DFT results

- KRbCd2F6 in Fm-3m, cubic: HSE06@PBE computed E_gap 5.03 eV
- tetragonal bismuthyl chloride in P4/nmm, tetragonal: r2SCAN+D3(BJ) formation energy from the elements -1.49 eV/atom [measured: formation enthalpy -367.2 kJ/mol]
- Yb3Pt4 in R-3, Au substituting for Pt (site 1 of 3), 1 in 16: DFT-r2SCAN (remark: doubtful) density of states within about 0.4 eV of the Fermi energy 6.556 states/eV per atom
- fergusonite lutetium orthotantalate in C2/c, monoclinic, substitutional Fe impurity at the Ta site (FeTa), 1 out of 4: r2SCAN+rVV10 (remark: doubtful: it includes the strain energy of another functional's geometry) ΔE_sub 7.89 eV
- Sr2As(100) surface in I4/mmm, tetragonal, 9.5 Å thick layer: PET-OMat-S (machine-learned potential) E_surf 0.24 J/m2
- LiVSe2 in R3m, rhombohedral: DFT-HSE06 computed minimum vertical band gap 0.877 eV
- silver gallium ditelluride in I-42d, tetragonal, substitutional In impurity at the Ga site (InGa), 1 out of 8: PET-OMAD-S+D3(BJ) (machine-learned potential) ΔE_sub 0.12 eV
- In3GaSe3S, 2D slab: r2SCAN+D3(BJ)-ATM ionization energy 6.26 eV
- Hf5NbB4 in P4/m, tetragonal: DFT-PBEsol cell volume per atom 13.9 Å3/atom
- RuPdGa2, (110)-oriented film, t ≈ 9 Å, outermost Ga atoms replaced with Al: HISS computed E_gap 0.00 eV
- Pt2ZnGe2(0001) surface in P-3m1, trigonal, 10.3 Å thick layer: DFT-HSE06 (remark: doubtful) WF 4.71 eV
- BaSrIn4O8 in Pm, monoclinic: DFT-HSE06 computed E_gap 3.61 eV
- In3Ga2N5 in Cm, neutral In vacancy (site 3 of 3), 30-atom cell: GAM net magnetic moment of the simulation cell (spin only) 2.99 Bohr magnetons, largest atomic spin magnetic moment 0.531 Bohr magnetons
- Ba2AlSnAs in P21/m, monoclinic: MACE-MPA-0 (machine-learned potential) arithmetic mean of the Voigt and Reuss shear moduli 12.84 GPa, Young's modulus E in the Hill approximation 32.74 GPa, Poisson's ratio (Voigt–Reuss–Hill average) 0.275, speed of sound (longitudinal, polycrystalline) 3.030 km/s, v_t (polycrystal) 1.688 km/s, Debye temperature from elastic wave velocities 168.7 K
- hafnium germanate(100) surface in P-421m, tetragonal, 6.9 Å thick layer: WC electron affinity 4.30 eV
- Mg4La4N4SO3 in Cm, monoclinic: AM05 (remark: doubtful: it includes the strain energy of another functional's geometry) ΔE_mix vs. Pmc21 MgLaNO and Pmc21 MgLaNS 68.62 meV/atom
- SrRu2O6 in P-31m, trigonal, substitutional Y impurity at the Ru site (YRu), with 25% yttrium: OFR2 computed gap between the highest occupied and lowest unoccupied levels 0.000 eV
- ScAgSnS3 in Cmcm, orthorhombic: HISS computed E_gap 1.51 eV
- Si6C5Ge in P-4m2, tetragonal, neutral C-site vacancy (VC) (site 2 of 3), 48 atoms per supercell: DFT-PBEsol density of states within about 0.4 eV of the Fermi energy 0.110 states/eV per atom
- Sn5GeS6, 2D slab: WC (remark: doubtful: it includes the strain energy of another functional's geometry) ΔE_mix vs. isostructural 2D GeS and 2D SnS 3.873 meV/atom
- La2NBi(100) surface in P4/nmm, tetragonal, 4.8 Å thick layer: DFT-r2SCAN ⟨d_NN⟩ 2.482 Å, extent of the slab's atomic coordinates along the surface normal 2.660 Å, shortest nearest-neighbor distance 2.226 Å
- ZrIrNiAl(110) surface in F-43m, cubic, 8.8 Å thick layer: DFT-PBEsol E_surf 1.81 J/m2
- BaIr4Ge6 in I-42m, tetragonal: r2SCAN+rVV10+SOC computed E_gap 0.00 eV
- SrCa2N2 in P-3m1: PET-OMat-S (machine-learned potential) bulk modulus 62 GPa